r2SCAN+U+rVV10 predicts that TlAg2MoBr8 (P-1) has a mean spins with what they induce (Mo) of 3 μB.
r2SCAN+U+rVV10 gives TiOBr (Pmmn, No. 59) a mean spins with what they induce (Ti) of 1 μB.
DFT (r2SCAN) gives CaMn₂As₂ (P-3m1, No. 164) a mean spins with what they induce (Mn) of 4.64 μB.
r2SCAN+U gives Ba₃FeTa₂O₉ (C2/m, No. 12) a mean spins with what they induce (Fe) of 4 μB.
DFT (r2SCAN) predicts that Ni3PdN (Pm-3m) has a mean spins with what they induce (Ni) of 0.58 μB and a mean spins with what they induce (Pd) of 0.17 μB.
r2SCAN+U gives Cu₃MnV₄O₁₄ (P1, No. 1) a mean spins with what they induce (Mn) of 5 μB.
r2SCAN+U predicts that Tl₃Zn₂MnF₉ (P-3m1, No. 164) has a mean spins with what they induce (Mn) of 5 μB.
DFT (r2SCAN) gives BiMnIn₂S₆ (P-1, No. 2) a mean spins with what they induce (Mn) of 4 μB.
r2SCAN+rVV10 gives CoN2F2 (P-3m1) a mean spins with what they induce (Co) of 3 μB.
DFT (r2SCAN) predicts that Na3HfV2S6 (C2/m) has a mean spins with what they induce (V) of 2.5 μB.
DFT (r2SCAN) gives Zr₂PtAl₃ (P6₃/mmc, No. 194) a mean spins with what they induce (Zr) of 0.49 μB.
r2SCAN+U gives CaY₂MoO₆ (P1, No. 1) (remark: Some of its fitted couplings may be false, so none of these values can be relied on) a mean spins with what they induce (Mo) of 2 μB.